First-principles data

When a Si atom (bonded to N and 3 C; one of 4 alike) of gaseous bis(bis(trimethylsilyl)amido)tin (Sn(hmds)2) (molecule in isolation) is calculated with r2SCAN on r2SCAN+rVV10 geometries, the Bader charge of Si (ground state) is 2.86 e, the Bader charge of Si (with the core hole, counting its charge) is 2.19 e and the range of the initial-state Si 2p3/2 shifts over the like atoms (highest less lowest) is 0.06 eV. We ran rev-vdW-DF2 on Nb(CH3NCH2)(N(CH3)2)4 adsorbed on Si-terminated NbSi2(10-12) (remark: this method missed its lab check) and found that its formation energy (against Nb(s), CH4(g), NH3(g) and H2(g)) is 7.58 eV. We ran RPBE ΔSCF on r2SCAN+rVV10 geometries on an I atom (bonded to Ta of the surface) of reacted SiH2I2 (split into H2ISi (on Ta) and I (on Ta)) on clean (100) facet of the cubic polymorph of TaN (distorted structure) (areal coverage of 0.65 per square nanometer) (remark: its lab check passed, but had no case like this; the thin slab distorts; the surface is metastable, as it has a lower form; the slab is probably too thin, so it may be 0.4 eV off; other products may be lower) and found that its core-level I 3d5/2 binding energy (from the Fermi level, calibrated to one measured line) is 619.57 eV. We ran r2SCAN on HSE06 geometries on a native Al interstitial (Al_i) in AlN (aluminum nitride) (charge 0, spin 1/2, about Cs symmetry, nucleus: N with 4 Al at 1.87 to 1.89 Å, 1.89 Å from the atom with the most spin) and found that its quadrupole coupling eQVzz/h of ¹⁴N is 0.45 MHz and its net spin on the atom (in its Voronoi cell) is 0.052 electrons.